Simulation summary

crystal	symmetry	case	theory	remark	result
α-quartz GeO2	-	Mn replacing Ge	r2SCAN	-	distance from the Mn atom to its nearest neighbour, O (charge +2) 1.65 Å; displacement of the Mn atom from the lattice site (charge +2) 0.07 Å; distance from the Mn atom to its nearest neighbour, O (charge +1) 1.69 Å; displacement of the Mn atom from the lattice site (charge +1) 0.05 Å; distance from the Mn atom to its nearest neighbour, O (charge 0) 1.76 Å; displacement of the Mn atom from the lattice site (charge 0) 0.08 Å
non-crystalline In–Ga–Zn oxide with [In]:[Ga]:[Zn] = 1:1:2	-	Ga atom (bonded to 4 O; 2.27 Å from the defect) at interstitial H (charge -1; as a hydroxyl; nearest metals Ga at 2.3 Å, Zn at 2.4 Å, In at 3.0 Å, Ga at 3.1 Å and In at 3.1 Å)	r2SCAN	such values missed their lab check; a learned potential made the glass; it may ionize in a larger cell; metals trap two of the electrons, and in HSE06 such forms are almost never as stable as charge +1	quadrupole coupling C_Q of ⁷¹Ga 15.0 MHz; field-gradient asymmetry η 0.82
RuSi	Pm-3m	Sn on Si's site, rich limits set by the pure elements or spontaneous vacancies, ignoring other compounds	r2SCAN	not checked against measurements	solution energy (Ru-rich, Sn from bulk Sn) 1.95 eV; solution energy (Si-rich, Sn from bulk Sn) 2.22 eV
thermal ALD of Ni on Ni(111) using Ni(acac)2 and Al(CH3)3	-	doses: 10 Pa for 2 s then 100 Pa for 10 s, with 5 s purges, acac: acetylacetonate	a mean-field microkinetic model on r2SCAN+rVV10//rev-vdW-DF2 (worse than guessing on published processes)	this model missed its lab check; the model has no sink for the precursor's carbon, so any that stays limits growth; no growth of Ni, with solid C favoured; that may be false, as this functional puts deposition too far uphill	net Ni growth per cycle (100 °C) 0.00 atoms/nm²; net Ni growth per cycle (200 °C) 0.00 atoms/nm²
the reaction SiHCl3* → SiCl3* + H* on Si-terminated C54-TiSi2(111) precovered with 3.9 (Cp) per nm²	-	1.82 nm² cell	optB88-vdW//rev-vdW-DF2	the same calculation in rev-vdW-DF2 missed its lab check on clean surfaces' barriers; the layer has a lower arrangement that the search missed; DFT didn't follow the whole path; the saddle is mainly another motion than the bond's breaking	activation barrier from the adsorbed reactant 1.69 eV; energy of the transition state relative to the gas-phase reactant 1.15 eV
HfB2	#191	Mn_i diffusion	optB86b-vdW on r2SCAN geometries	not checked against measurements	migration barrier (within the (001) plane) 1.50 eV; migration barrier (in all three dimensions) 1.97 eV; energy of the true interstitial above the lowest form, where it takes a host atom's site 1.05 eV; migration barrier as a true interstitial, never resting on a host atom's site 0.45 eV
gaseous HfCpMe	-	name: (cyclopentadienyl)(methyl)hafnium	G0W0@ωB97X-D3(BJ)//ωB97X-D3(BJ)	not checked against measurements; spin-contaminated	binding energy of occupied level 7 (counted from the highest, with levels of like energy grouped) 17.8 eV; binding energy of occupied level 8 (counted from the highest, with levels of like energy grouped) 18.2 eV; binding energy of occupied level 9 (counted from the highest, with levels of like energy grouped) 20.8 eV; binding energy of occupied level 10 (counted from the highest, with levels of like energy grouped) 22.7 eV; binding energy of occupied level 11 (counted from the highest, with levels of like energy grouped) 27.1 eV
interstitial Pt in amorphous InGaZnO4	-	mean of per-cell minimum-energy sites	r2SCAN	not checked against measurements; a learned potential made the glass	transition level above valence band (+4/+2) 0.11 eV
H transport along the coincidence interface of Cu(111) with Ti(0001)	-	4:3 coincidence cell, rotation angle 30°, Ti strained by -0.6% and -0.6%	r2SCAN	this method missed its lab check; an idealized interface; the defect probably lies lower away from the interface	energy of the interstitial H above the most stable state of H there 0.00 eV
shorted metal-ferroelectric-metal structure of Pca2_1 HfO2(001) with Mo(110) as top and bottom electrodes	-	8 cation planes thick, bcc Mo strained to fit the film, abrupt single-domain model, polarization counted from cubic fluorite, with 1 O added for each outermost cation at its top interface, polarized toward the top interface	r2SCAN+rVV10	the same calculation in HSE06 missed its lab check	electron barrier (interface that the polarization points away from) 1.87 eV; electron barrier (interface that the polarization points toward) 1.91 eV; hole barrier (interface that the polarization points away from) 3.08 eV; hole barrier (interface that the polarization points toward) 3.04 eV
ligand redistribution MoH3Cl2(g) + BH3(g) → MoH4Cl(g) + BH2Cl(g)	-	-	PW6B95-D3(BJ)//ωB97X-D3(BJ)	not checked against measurements	reaction enthalpy at 298 K 56.1 kJ/mol
O vacancy decorated with 2 H near the interface of amorphous HfO2 on amorphous SiO2 (model no. 2)	-	d_int = 0.3 Å (in a-HfO2, from interface #1)	r2SCAN	one site in one model; the passivant doesn't stay bonded at the defect; includes a wider rearrangement of the stack; an unsure charge correction; its depth differs with its charge; the same calculation in HSE06 missed its lab check	transition level above valence band of amorphous HfO2 (+4/+2) 1.98 eV
regular Si-Si bond with added 2 H near the interface of SiO2 on relaxed Si0.5Ge0.5(001)	-	d_int = 0.7 Å (in Si0.5Ge0.5, from interface #2)	HSE06	one site in one model; one charge is only metastable; this method missed its lab check	transition level above valence band of Si0.5Ge0.5 (+1/0) -2.32 eV
SiHCl3 on Si-terminated Mo3Si(110) with 14.8 F atoms per nm² preadsorbed	-	periodic surface cell of 1.35 square nanometres	r2SCAN+rVV10//rev-vdW-DF2	the same calculation in rev-vdW-DF2 missed its lab check on clean surfaces; the surface itself rearranges; the layer rearranges into a lower form than its reference; may include a further rebuilding of the surface	adsorption energy (negative if bound) -0.35 eV
(0001) surface of AlN with three fluorine atoms for every four outermost aluminum atoms	-	O atom (bonded to C, and to Al of the surface) of intact adsorbed acetylacetone (enol), surface concentration Γ = 1.00 nm⁻²	HSE06 ΔSCF on r2SCAN+rVV10 geometries	its lab check passed, but had no case like this; the slab has an unscreened polarization field; the slab's own field lowers the top's lines by roughly 0.55 eV against the substrate's; a bond of the surface opens	core-level O 1s binding energy (from the vacuum level of the adsorbate-free surface, calibrated to one measured line) 538.61 eV
amorphous oxide of In and Ga in the atomic ratio 1:5	-	O atom (bonded to 3 Ga; 3.32 Å from the defect) at an O vacancy (charge 0; the missing O was bonded to 4 Ga; nearest metals Ga at 1.5 Å, Ga at 2.0 Å, Ga at 2.3 Å, Ga at 2.4 Å and Ga at 3.3 Å)	HSE06 on r2SCAN geometries	such values missed their lab check; a learned potential made the glass; the sign means little, as η is near 1	quadrupole coupling C_Q of ¹⁷O 5.40 MHz